Simulation summary

According to WC, a substitutional copper impurity at the gallium site in GaLaGe in P3m1 (site fraction 1/8) (remark: doubtful: it includes the strain energy of another functional's geometry) has an energy of substitution of 0.23 eV.